DFT results

Task: estimate the r²SCAN result for a Ga atom (bonded to 4 O; to 5 O without the defect; 2.09 Å from the defect) at an O vacancy holding one H (charge +1; as H on metal; the missing O was bonded to 1 In, 1 Ga and 2 Zn; nearest metals Zn at 2.1 Å, Ga at 2.1 Å, In at 2.1 Å, Zn at 2.3 Å and Zn at 3.3 Å) in amorphous InGaZnO4 (remark: such values missed their lab check; a learned potential made the glass).
Answer: ⁷¹Ga quadrupolar coupling constant C_Q -22.5 MHz and η (EFG) 0.63

Task: estimate the r²SCAN result for a Ga atom (bonded to 4 O; 3.22 Å from the defect) at an O vacancy (charge 0; the missing O was bonded to 2 In and 1 Ga; nearest metals In at 1.6 Å, Ga at 1.9 Å, In at 2.0 Å, Ga at 3.2 Å and Ga at 3.2 Å) in a-In–Ga–Zn–O with cation ratio In:Ga:Zn = 1:3:2 (remark: such values missed their lab check; a learned potential made the glass).
Answer: ⁷¹Ga quadrupolar coupling constant C_Q 22.8 MHz and η (EFG) 0.86

Q: What does HSE06 on r2SCAN geometries give for a Ga atom (bonded to 4 O; 3.45 Å from the defect) at interstitial H (charge -1; as a hydroxyl; nearest metals Zn at 2.5 Å, Zn at 2.6 Å, Ga at 2.9 Å, In at 3.4 Å and Ga at 3.5 Å) in amorphous In-Ga-Zn oxide (In:Ga:Zn = 1:1:2) (remark: such values missed their lab check; a learned potential made the glass; metals trap two of the electrons, and in HSE06 such forms are almost never as stable as charge +1)?
A: The ⁷¹Ga quadrupolar coupling constant C_Q is 9.8 MHz.

Q: What does HSE06 on r2SCAN geometries give for a Ga atom (bonded to 5 O; 3.16 Å from the defect) at interstitial H (charge -1; as H on metal; nearest metals Ga at 1.7 Å, Zn at 1.7 Å, Ga at 2.5 Å, Zn at 2.7 Å and Ga at 3.0 Å) in amorphous In-Ga-Zn oxide (In:Ga:Zn = 1:2:1) (remark: such values missed their lab check; a learned potential made the glass; usually not the lowest form at this charge; includes a lasting rearrangement of the glass)?
A: The ⁷¹Ga quadrupolar coupling constant C_Q is 17.2 MHz.

Task: estimate the r²SCAN result for a Ga atom (bonded to 5 O; 3.59 Å from the defect) at interstitial H (charge +1; as a hydroxyl; nearest metals Ga at 2.3 Å, Ga at 2.6 Å, Ga at 2.6 Å, Ga at 2.7 Å and Ga at 2.9 Å) in a-InGaO (In:Ga = 1:5) (remark: such values missed their lab check; a learned potential made the glass).
Answer: ⁷¹Ga quadrupolar coupling constant C_Q 17.5 MHz and η (EFG) 0.54

Q: What does LAK on r2SCAN geometries give for a Ga atom (bonded to 4 O; 3.27 Å from the defect) at interstitial H (charge -1; as a hydroxyl; nearest metals Ga at 2.3 Å, Ga at 2.5 Å, Ga at 2.6 Å, Ga at 2.9 Å and Ga at 3.2 Å) in amorphous Ga2O3 (remark: such values missed their lab check; a learned potential made the glass; metals trap two of the electrons, and in HSE06 such forms are almost never as stable as charge +1; includes a lasting rearrangement of the glass)?
A: The ⁷¹Ga quadrupolar coupling constant C_Q is 22.0 MHz.

Task: estimate the HSE06 on r2SCAN geometries result for a Ga atom (bonded to 4 O; 3.93 Å from the defect) at an O vacancy (charge +2; the missing O was bonded to 2 In and 1 Ga; nearest metals Ga at 2.4 Å, In at 2.6 Å, Ga at 3.2 Å, In at 3.3 Å and Zn at 3.4 Å) in a-In–Ga–Zn–O with cation ratio In:Ga:Zn = 3:1:2 (remark: such values missed their lab check; a learned potential made the glass).
Answer: ⁷¹Ga quadrupolar coupling constant C_Q 17.3 MHz

Task: estimate the r²SCAN result for a Ga atom (neighbours O at 1.83, 1.86 and 1.89 Å; H at 1.58 Å; nearest metal Ga at 2.90 Å; 1.58 Å from the defect) at an O vacancy holding two H (charge +2; as one H on metal and a hydroxyl; the missing O was bonded to 1 In and 2 Ga; nearest metals Ga at 1.6 Å, In at 2.1 Å, Ga at 2.7 Å, Ga at 3.0 Å and In at 3.2 Å) in a-InGaO (In:Ga = 1:1) (remark: such values missed their lab check; a learned potential made the glass; the sign means little, as η is near 1).
Answer: ⁷¹Ga quadrupolar coupling constant C_Q -14.0 MHz and η (EFG) 0.88

Task: estimate the r²SCAN result for a Ga atom (bonded to 5 O; 3.04 Å from the defect) at an O vacancy holding two H (charge +2; as one H on metal and a hydroxyl; the missing O was bonded to 4 In; nearest metals In at 2.1 Å, In at 2.2 Å, In at 2.3 Å, In at 2.6 Å and In at 3.6 Å) in a-InGaO (In:Ga = 2:1) (remark: such values missed their lab check; a learned potential made the glass).
Answer: ⁷¹Ga quadrupolar coupling constant C_Q 13.4 MHz and η (EFG) 0.51

Task: estimate the r²SCAN result for a Ga atom (bonded to 6 O; to 5 O without the defect; 3.56 Å from the defect) at interstitial H (charge -1; as H on metal; nearest metals Ga at 1.5 Å, Ga at 2.0 Å, Ga at 3.2 Å, Zn at 3.3 Å and Ga at 3.6 Å) in a-GaZnO (Ga:Zn = 5:1) (remark: such values missed their lab check; a learned potential made the glass; usually not the lowest form at this charge; includes a lasting rearrangement of the glass).
Answer: ⁷¹Ga quadrupolar coupling constant C_Q 18.5 MHz and η (EFG) 0.71